{"formula": "fergusonite LuTaO₄", "sg": "C2/c, #15", "case": "substitutional Co impurity at the Ta site (Co(Ta)), 1 in every 4 substituted", "xc": "GGA-PBEsol", "substitution energy [eV]": 9.1}
{"formula": "CrCo₂Ga Heusler alloy", "case": "substitutional Mo impurity at the Cr site (Mo(Cr)), 1 in every 8 substituted", "xc": "GGA-PBEsol", "lattice constant a [Å]": 5.668, "mean distance from the doped site to its 8 nearest neighbours [Å]": 2.460, "change in volume per atom [%]": 1.374}
{"formula": "Fe₂CoNi₃ (100) surface", "sg": "Cmmm, #65", "case": "t_film = 3.5 Å", "xc": "GGA-PBEsol", "surface energy [J/m²]": 2.7}
{"formula": "Ni₃Fe (100) surface", "sg": "P4/nmm, #129", "case": "t_film = 7.3 Å", "xc": "r2SCAN meta-GGA", "mean distance to the nearest neighbour [Å]": 2.380, "distance between the film's outermost nuclei [Å]": 6.018, "shortest distance between two atoms [Å]": 2.342}
{"formula": "AuSnSb", "sg": "F4̄3m, #216", "case": "neutral Cu interstitial (Cuᵢ), pure-element reservoirs, 24-atom supercell", "xc": "PET-MAD-S 1.6 (machine-learned potential)", "defect formation energy [eV]": 1.2}
{"formula": "Ga₂Te₃", "sg": "Cm, #8", "xc": "PBE0-1/3", "remark": "doubtful", "calculated widest gap near the Fermi level [eV]": 2.241, "calculated gap between filled and empty levels [eV]": 2.241, "measured": "Ga2Te3 (sphalerite type, F-43m): band gap 1.1 eV"}
{"formula": "CaCoGa₄ (001) surface", "sg": "Pmma, #51", "case": "t_film = 20.3 Å", "xc": "HSE06 hybrid DFT", "calculated band gap [eV]": 0.0}
{"formula": "PbSi₂Ge₂O₉", "sg": "Ama2, #40", "xc": "GGA-PBEsol", "hole mass (harmonic mean over directions) [m_e]": 3.070}
{"formula": "chalcopyrite CuGaSe₂", "sg": "I4̄2d, #122", "case": "substitutional Hf impurity at the Ga site (Hf(Ga)), 25% Hf doping", "xc": "rSCAN", "net spin moment of the cell [μB]": 0.956, "largest spin moment on one atom [μB]": 0.427}
{"formula": "SnHg3S4", "sg": "I-42m", "case": "Cu substituting for Sn, 1 in 4", "xc": "vdW-DF2", "remark": "doubtful: it includes the strain energy of another functional's geometry", "substitution energy [eV]": 0.1}
{"formula": "Nb₂WGe₆", "sg": "C222, #21", "xc": "WC", "density of states within about 0.4 eV of the Fermi level [states/eV per atom]": 0.357}
{"formula": "ordered Mg₀.₂₅Hg₀.₂₅Zn₀.₅S", "sg": "I4̄2m, #121", "case": "substitutional Cu impurity at the Hg site (Cu(Hg)), 1 in every 4 substituted", "xc": "AM05", "remark": "doubtful: it includes the strain energy of another functional's geometry", "substitution energy [eV]": 1.1}
{"formula": "Co₂Ni (100) surface", "sg": "I4/mmm, #139", "case": "t_film = 6.1 Å", "xc": "DFT-LDA", "work function [eV]": 4.5}
{"formula": "Pt₂B", "sg": "P6₃/mmc, #194", "xc": "HSE06 hybrid DFT", "density of states within about 0.4 eV of the Fermi level [states/eV per atom]": 0.394}
{"formula": "Sn4SeTe3", "sg": "Cmmm", "case": "P substituting for Se, 1 in 4", "xc": "GGA-PBEsol", "calculated gap between filled and empty levels [eV]": 0.000}
{"formula": "WP₂ (100) surface", "sg": "Cmc2₁, #36", "case": "t_film = 9.5 Å", "xc": "GGA-PBEsol", "surface energy [J/m²]": 2.7}